- (0001) face of beta-Si3N4 bearing 6.0 NH2 and 6.0 NH species per square nanometre, surface N atom (bonded to 2 H and Si, and to Hf of the adsorbate; donating an H bond to N; level with the adsorbate-free surface's top heavy atom; one of 2 alike) beside the adsorbed product of the step Hf-N-H* + TiCl4 → Hf-N-TiCl3* + HCl (earlier: HfCl4 binds at N-H and loses Cl as HCl, then NH3 replaces the grafted group's Cl with NH2, releasing HCl (three times)), coverage 0.67 × 10¹⁴ cm⁻²: r²SCAN+rVV10 (remark: the product may have lower forms) d_min(N–H) 1.01 Å, longest N–H bond 1.02 Å, N-Si bond distance 1.76 Å, distance from surface N to the bonded Hf atom of the adsorbate 2.45 Å, d(H···N) of the donated H-bond 1.94 Å